First-principles data

Q: What does transition-state theory on optB88-vdW//r2SCAN+rVV10 give for the reaction O-H* + HfCp(NMe2)3 → O-Hf(C5H5)(NMe2)2* + HNMe2 (HfCp(NMe2)3 = (cyclopentadienyl)tris(dimethylamido)hafnium) at a full inhibitor layer of octylphosphonic acid (bound by OctPO3H2 + OH* → PC8H17O3* + H* + H2O; 5.0 per nm²), less one molecule per cell, on amorphous HfO2 with 6.7 OH/nm² (1.19 nm² periodic slab, gas held at 10 Pa) (remark: not checked against measurements; from a constrained structure, not a true saddle; one patch of a glass that a learned potential made; the reference layer relaxed to a lower form; with estimated vibrations)?
A: The base-10 logarithm of the unimolecular rate constant from the adsorbed state in s⁻¹ at 250 °C is -67.3.

Task: estimate the transition-state theory on optB88-vdW//r2SCAN+rVV10 result for the reaction Ru(acac)2(CO)2 → Ru(acac)(CO)2* + acac* (Ru(acac)2(CO)2 = bis(acetylacetonato)dicarbonylruthenium) on bare TiN(100) (1.78 nm² cell, gas at 10 Pa) (remark: r2SCAN+rVV10 missed its lab check on sticking probabilities; from a constrained structure, not a true saddle; the adsorbed molecule has a nearly broken bond; with estimated vibrations).
Answer: base-10 logarithm of the unimolecular rate constant from the adsorbed state in s⁻¹ at 250 °C -21.8

Q: What does transition-state theory on rev-vdW-DF2//r2SCAN+rVV10 give for the reaction MoCl5 → MoCl4* + Cl* at a full inhibitor layer of hexanethiol (bound by HexSH → C6H13S* + ½ H2; 5.9 per nm²) on clean Mo(110) surface (1.54 nm² periodic slab, gas held at 10 Pa) (remark: not checked against measurements; each molecule is taken to wait as the bound ion; from a constrained structure, not a true saddle; the adsorbed precursor is ionized, so this holds only at about one per cell; the inhibitors move aside, over an unknown barrier; the top may be a constrained point on the way into the layer; with estimated vibrations)?
A: The base-10 logarithm of the unimolecular rate constant from the adsorbed state in s⁻¹ at 400 °C is -8.8.

Q: What does transition-state theory on optB88-vdW//r2SCAN+rVV10 give for the reaction O-[C3H9Si]* + Si(NCO)4 → O-Si(NCO)3* + [C3H9Si]NCO at a full inhibitor layer of (dimethylamino)trimethylsilane (bound by SiMe3(NMe2) + H* → SiC3H9* + C2H7N; 0.7 per nm²) on SiOCH model surface of methylated a-SiO2 (2.8 Si-CH3/nm², 1.4 OH/nm²) (1.45 nm² periodic slab, gas held at 10 Pa) (remark: not checked against measurements; one patch of a glass that a learned potential made; the slab may have a lower form; with estimated vibrations)?
A: The base-10 logarithm of the unimolecular rate constant from the adsorbed state in s⁻¹ at 250 °C is -11.9.

Task: estimate the transition-state theory on optB88-vdW//r2SCAN+rVV10 result for the reaction [C3H5O]* + Hf(NMe2)4 → NMe2* + [C3H5O]Hf(NMe2)3* (Hf(NMe2)4 = tetrakis(dimethylamido)hafnium) at a full inhibitor layer of acetone (bound by acetone → C3H5O* + ½ H2; 4.7 per nm²), less one molecule per cell, on clean W(110) surface (1.48 nm² periodic slab, gas held at 10 Pa) (remark: not checked against measurements; an unconfirmed saddle; with estimated vibrations).
Answer: base-10 logarithm of the unimolecular rate constant from the adsorbed state in s⁻¹ at 250 °C -7.1

Q: What does transition-state theory on optB88-vdW//r2SCAN+rVV10 give for the reaction Ru(tmm)(CO)3 → Ru(tmm)(CO)2* + CO* (Ru(tmm)(CO)3 = tricarbonyl(trimethylenemethane)ruthenium) at a full inhibitor layer of methanethiol (bound by MeSH → CH3S* + ½ H2; 6.1 per nm²), less one molecule per cell, on bare Cu(111) (1.48 nm² cell, gas at 10 Pa) (remark: not checked against measurements; a spectator ligand has slipped on or left its metal; an unconfirmed saddle; the inhibitors move aside, over an unknown barrier; the top may be a constrained point on the way into the layer; with estimated vibrations)?
A: The base-10 logarithm of the unimolecular rate constant from the adsorbed state in s⁻¹ at 250 °C is -7.5.

Task: estimate the transition-state theory on rev-vdW-DF2//r2SCAN+rVV10 result for the reaction Mo(NtBu)2(NMe2)* + H2 → MoH(NtBu)(NHtBu)(NMe2)* on a-Ta2O5 (4.7 OH/nm²) after the reaction O-H* + Mo(NtBu)2(NMe2)2 → O-Mo(NtBu)2(NMe2)* + HNMe2 (1.27 nm² periodic slab, gas held at 10 Pa) (remark: not checked against measurements; one patch of a glass that a learned potential made; the reference surface relaxed to a lower form; the slab has a lower form; with estimated vibrations).
Answer: base-10 logarithm of the unimolecular rate constant from the adsorbed state in s⁻¹ at 250 °C -3.7

Q: What does transition-state theory on optB88-vdW//r2SCAN+rVV10 give for the reaction Si-H* + HfCp(NMe2)3 → Si-Hf(NMe2)3* + CpH (HfCp(NMe2)3 = (cyclopentadienyl)tris(dimethylamido)hafnium) on Si(110) surface with each topmost Si atom capped by one hydrogen atom (1.25 nm² periodic slab, gas held at 10 Pa) (remark: r2SCAN+rVV10 missed its lab check on sticking probabilities; with estimated vibrations)?
A: The base-10 logarithm of the unimolecular rate constant from the adsorbed state in s⁻¹ at 250 °C is -9.1.

Task: estimate the transition-state theory on HSE06-D3(BJ)//r2SCAN+rVV10 result for the reaction O-[C3H9Si]* + Hf(NMe2)4 → O-Hf(NMe2)3* + [C3H9Si]NMe2 (Hf(NMe2)4 = tetrakis(dimethylamido)hafnium) at a full inhibitor layer of (dimethylamino)trimethylsilane (bound by SiMe3(NMe2) + H* → SiC3H9* + C2H7N; 2.8 per nm²) on hydroxylated w-ZnO(0001) with 5.6 bridging OH nm⁻² (1.44 nm² periodic slab, gas held at 10 Pa) (remark: not checked against measurements; a higher saddle may lie on the way; from a constrained structure, not a true saddle; the polar slab has an unscreened field; with estimated vibrations).
Answer: base-10 logarithm of the unimolecular rate constant from the adsorbed state in s⁻¹ at 250 °C -22.0

Q: What does transition-state theory on optB88-vdW//r2SCAN+rVV10 give for the reaction [C6H5FN]* + Ru(tmm)(CO)3 → [C6H5FN]Ru(tmm)(CO)2* + CO (Ru(tmm)(CO)3 = tricarbonyl(trimethylenemethane)ruthenium) at a full inhibitor layer of FC6H4NH2 (bound by FC6H4NH2 → C6H5NF* + ½ H2; 2.5 per nm²) on clean Ru(0001) surface (1.57 nm² periodic slab, gas held at 10 Pa) (remark: not checked against measurements; an unconfirmed saddle; with estimated vibrations)?
A: The base-10 logarithm of the unimolecular rate constant from the adsorbed state in s⁻¹ at 250 °C is -0.9.

Q: What does transition-state theory on optB88-vdW//r2SCAN+rVV10 give for the reaction Hf(NMe2)4 → C8H23HfN4* + H* (by C-H scission; Hf(NMe2)4 = tetrakis(dimethylamido)hafnium) at a full inhibitor layer of butylphosphonic acid (bound by BuPO3H2 → PC4H10O3* + ½ H2; 4.8 per nm²) on bare Pt(111) (1.67 nm² cell, gas at 10 Pa) (remark: not checked against measurements; from a constrained structure, not a true saddle; its electronic state is in doubt; other bonds change too; with estimated vibrations)?
A: The base-10 logarithm of the unimolecular rate constant from the adsorbed state in s⁻¹ at 250 °C is -50.5.

Task: estimate the transition-state theory on ωB97M-V//r2SCAN+rVV10 result for the reaction NH2* + OctPO3H2 → C8H18O3P* + NH3 (OctPO3H2 = octylphosphonic acid) on a-Si3N4 slab terminated by NH2 (4.3 nm⁻²) and NH (4.3 nm⁻²) (2.33 nm² periodic slab, gas held at 10 Pa) (remark: r2SCAN+rVV10 missed its lab check on sticking probabilities; its edge-sharing tetrahedra may be unusually reactive; one patch of a glass that a learned potential made; the slab has a lower form).
Answer: base-10 logarithm of the unimolecular rate constant from the adsorbed state in s⁻¹ at 250 °C 5.7

Task: estimate the transition-state theory on optB88-vdW//r2SCAN+rVV10 result for the reaction C6H11* + H2O → C6H12O + H* at a full inhibitor layer of 3-hexyne (bound by hexyne + H* → C6H11*; 2.8 per nm²) on OH-covered wurtzite CoO(0001) (5.7 bridging OH/nm²) as a model for the native oxide on Co (1.40 nm² periodic slab, gas held at 10 Pa) (remark: r2SCAN+rVV10 missed its lab check on layers' densities and losses; a higher saddle may lie on the way; a lower path may exist; includes a rearrangement of the surface; this method nearly closes the oxide's gap; with estimated vibrations).
Answer: base-10 logarithm of the unimolecular rate constant from the adsorbed state in s⁻¹ at 250 °C -5.9

Task: estimate the transition-state theory on ωB97M-V//r2SCAN+rVV10 result for the reaction MoO2(acac)* + H2 → MoHO(OH)(acac)* on hydroxylated monoclinic ZrO2(-111), with 4.5 bridging OH per nm², carrying the product of O-H* + MoO2(acac)2 → O-MoO2(acac)* + Hacac (1.33 nm² periodic slab, gas held at 10 Pa) (remark: not checked against measurements; with estimated vibrations).
Answer: base-10 logarithm of the unimolecular rate constant from the adsorbed state in s⁻¹ at 250 °C -4.0

Task: estimate the transition-state theory on optB88-vdW//r2SCAN+rVV10 result for the reaction O-H* + Ru(PhEt)(Et-chd) → O-Ru(PhEt)(Et-chd·H)* (Ru(PhEt)(Et-chd) = (1-ethyl-1,4-cyclohexadiene)(ethylbenzene)ruthenium) on amorphous MoO3 with an OH density of 4.1 nm⁻², as a model of native Mo oxide (1.46 nm² periodic slab, gas held at 10 Pa) (remark: r2SCAN+rVV10 missed its lab check on sticking probabilities; a lower path may exist; an upper limit; from a constrained structure, not a true saddle; one patch of a glass that a learned potential made; with estimated vibrations).
Answer: base-10 logarithm of the unimolecular rate constant from the adsorbed state in s⁻¹ at 250 °C -3.3

Task: estimate the transition-state theory on optB88-vdW//r2SCAN+rVV10 result for the reaction O-[C3H9Si]* + WOCl4 → O-WCl4(O[C3H9Si])* at a full inhibitor layer of (dimethylamino)trimethylsilane (bound by SiMe3(NMe2) + H* → SiC3H9* + C2H7N; 2.7 per nm²) on amorphous Al2O3 with 7.2 OH per nm² (1.11 nm² cell, gas at 10 Pa) (remark: not checked against measurements; one patch of a glass that a learned potential made; the slab has a lower form; with estimated vibrations).
Answer: base-10 logarithm of the unimolecular rate constant from the adsorbed state in s⁻¹ at 400 °C 0.3